Computed values

Crystal; Functional; Bulk modulus [GPa]
L12 LuAl₃; r2SCAN meta-GGA; 88